Compound; Space group; Case; Method; Result
NiGaP; F-43m, no. 216; at the lattice parameters of NiAlP; HSE; "N(E) within ~0.2 eV of EF 0.196 states/eV per atom; maximum local spin moment 0.000 μB"
CaInN; P4/nmm, no. 129; -; optB88-vdW; N(E) within ~0.2 eV of EF 0.127 states/eV per atom